Calculated properties

The reaction Te-O + HF → Te-F + H-O of one molecule with one Te-O bond in non-crystalline TeO2 (product of attack on Te with 4 O ligands, at one bond of length 1.89 Å selected for a low TS, leaving O attached to 2 Te at 107° relative to the bond) was studied in r2SCAN+rVV10 (remark: a learned potential made the glass), where its distance of the departing oxygen atom from the attacked tellurium atom equals 3.44 angstrom, its Te(attacked)–F(molecule) distance equals 2.01 angstrom, its r(F_mol···H_transferred) equals 2.78 angstrom and its leaving O–transferred H separation equals 0.98 angstrom.
Within RPBE//rev-vdW-DF2, Sc(CH3C(O)CHC(CH2)O)(acac) adsorbed on Sc/Si-terminated ScSi(010) (axes c < a < b) (acac: acetylacetonate) (remark: the same calculation in rev-vdW-DF2 missed its lab check) is found to have a formation energy referenced to solid Sc and gas-phase CH4, H2O and H2 of 5.74 eV.
SiHI2 adsorbed on Si-terminated tetragonal MoSi2(112) precovered with 3.6 (Cp) per nm² (1.65 nm² cell) was studied in rev-vdW-DF2 (remark: the layer rearranges into a higher form than its reference, and a lower one may exist; the search may have missed a lower arrangement of the layer), where its net charge of the adsorbed species by Bader analysis equals -0.18 e, its adsorption-induced work function change equals 0.15 eV and its highest harmonic vibrational frequency of the adsorbate equals 2092 cm^-1.
Within ωB97X-D3(BJ), gaseous AsH2(hmds) (name: (bis(trimethylsilyl)amino)arsine) is found to have a zero-point energy of 6.743 eV.
single H atom, free-standing graphene, 21.8° tilt grain boundary of 5- and 7-rings (translocation transition state) was studied in r2SCAN+rVV10 (remark: bonds of the sheet break open), where its harmonic wavenumber ν̃ of the highest-frequency guest mode (rigid membrane) equals 2211 cm^-1, its harmonic frequency of the adsorbate's 2nd highest mode (frozen substrate) equals 1284 cm^-1 and its 3rd largest harmonic wavenumber of the guest, substrate held fixed, imaginary frequencies negative equals -537 cm^-1.
the H3O⁺-promoted hydrolysis of the Si–N bond of the Si3N4 model cluster SiF3-NHSi(OH)3 in water (3 added explicit waters, c(etchant) = 1 mol/L, along the associative path) was studied in LC-ωPBE-D3(BJ)/SMD//B3LYP-D4 (remark: this method missed its lab check; ωB97M-V's Si-N barriers are far below those from measured etch rates), where its Gibbs energy of activation at 25 °C taken as the largest increase from the reactants or any preceding minimum equals 56.3 kJ mol⁻¹ and its log10 of the pseudo-first-order Eyring rate constant per bond in s⁻¹ at 25 °C and 1 mol/L etchant equals 2.9.
Within r2SCAN on r2SCAN+rVV10 geometries, a freestanding Hf0.5Zr0.5O2 membrane with (100) faces and 7 cation layers, derived from the antipolar orthorhombic Pbca polymorph (indices defined for lattice constants 10.0, 5.2, 5.1 Å, hafnium and zirconium occupying alternate planes, nothing adsorbed) (remark: not checked against measurements) is found to have a magnitude of the vacuum-level offset between the two faces of 0.17 eV.
Within rev-vdW-DF2, an ordered monolayer of the thiol C11H24S (R-SH → RS* + ½ H2, R = undecyl) on unmodified iridium (111) (surface density 5.24 molecules per nm², 1 in each cell) is found to have a count of tail torsion angles in the gauche state of 0 per cell, a number of adsorbate–surface bonds averaged over the molecules of 3 per molecule and a mean d(S_mol–Ir_surf) of 2.54 angstrom.
A defect pair of an Al vacancy and H in an interstitial position (V_Al–H_i) in theta-Al2O3 (charge +1, spin 3/2, on the Al site with 4 O at a mean 1.77 Å, about Cs symmetry, nucleus: Al with 4 O at 1.75 to 1.80 Å, 3.38 Å from the atom with the most spin, mean of 2 alike) was studied in HSE06 (remark: the isotropic part lacks core polarization), where its isotropic component of the aluminum-27 hyperfine interaction equals -4.83 MHz and its axial part b of the aluminum-27 hyperfine interaction (A∥ = A_iso + 2b) equals 0.27 MHz.
GaAlAs2:Si (P-4m2, [Si] = 6.8×10²⁰ cm⁻³, 6.25% of Al sites) (non-SOC calculation, ordered alloy host at its undoped r2SCAN lattice constants, periodic neutral impurity array) was studied in r²SCAN (remark: the same calculation in HSE06 missed its lab check), where its computed host band gap change from the same number of free electrons alone (jellium countercharge, no dopant atoms) equals -0.003 eV.
Within r2SCAN+rVV10, Ta at the coincidence interface of Mo(110) with two sheets of graphene (substituting for Mo 1.1 Å from the interface plane, one solute atom per 1.12 nm², matched at 16:22 surface cells, rotated by 6.2°, graphene strained by -0.1% and -2.6%) (remark: not checked against measurements; an idealized interface, with no sites tried inside the graphene) is found to have an impurity segregation energy with respect to the substitutional position in bulk Mo (negative = attractive) of -0.07 eV.
Within ωB97M-V/SMD//B3LYP-D4, the second transition state in the aqueous cleavage of the Si-O bond of SiF3-OGa(OH)2(H2O) (a cluster model of a silicate of Ga) by HF (3 further explicit waters, etchant at 1 mol/L, associative path; at this point: H transfer) is found to have a bond order (Wiberg) of the Si–O linkage to the departing fragment of 0.65, a partial charge on the central Si from IAO population analysis of 2.06 e and an IAO charge on the leaving O of -0.91 e.
The band of the bend of OH bonded to Si (mixed with the motion of the slab's own bonds; the 3rd highest in wavenumber of 3 such; one mode per cell) at the reacting site before the step O-H* + Si(nPr)(OMe)3 → O-Si(OMe)3* + C3H8 on amorphous SiO2 slab bearing 4.1 OH per square nanometer of surface (1.5 nm² per periodic cell) was studied in PBEsol (remark: such values missed their lab check in r2SCAN+rVV10; one small patch, and a learned potential made the glass; less sure, as it couples to atoms that were held), where its harm. freq. equals 814 cm^-1.
perovskite-phase CaTiO3 with Nd occupying 2 of the Ca sites and Al occupying 2 of the Ti sites in 8 formula units (unstressed Pm structure, one quasi-random configuration, a ≤ b ≤ c in pseudocubic notation) was studied in PBEsol (remark: not checked against measurements; the perovskite cell's tilts and polarity may come from its cation order; the cell is polar, so this may be a frozen ferroelectric's response; includes local shifts around the defects), where its polarization P from ionic displacements and formal charges equals 3.6 μC/cm2.
Within PBEsol on rescaled r2SCAN geometries, a substrate-free layer, 1.12 nm thick, parallel to the (110) plane of W in Im-3m (5-atomic-layer slab, ordered N adsorption on the top side at a coverage of 7 × 10¹⁴ atoms/cm², conduction along [1-1-1] at 300 K) (remark: not checked against measurements) is found to have a ballistic conductance per width G/W at -0.2 eV relative to the Fermi level of 12.2 G₀/nm, a ballistic conductance per width G/W at -0.1 eV relative to the Fermi level of 12.6 G₀/nm, a ballistic conductance per width G/W at +0.1 eV relative to the Fermi level of 12.1 G₀/nm and a ballistic conductance per width G/W at +0.2 eV relative to the Fermi level of 13.1 G₀/nm.
Ge-substituted AlN (P63mc, Al-site dopant fraction 2.78%, dopant concentration 1.3×10²¹ cm⁻³) (regularly spaced neutral dopants, constrained to the pristine r2SCAN cell, no SO coupling) was studied in TASK on r2SCAN geometries (remark: not checked against measurements), where its mean energy of the majority-spin Ge p level in the conduction band (above the valence band edge) equals 6.42 eV, its bottom of the majority-spin Ge p level in the conduction band (above the valence band edge) equals 6.18 eV, its top of the majority-spin Ge p level in the conduction band (above the valence band edge) equals 7.02 eV, its filling of the majority-spin Ge p level in the conduction band equals 0.0 % and its share on Ge of the majority-spin Ge p level in the conduction band equals 33 %.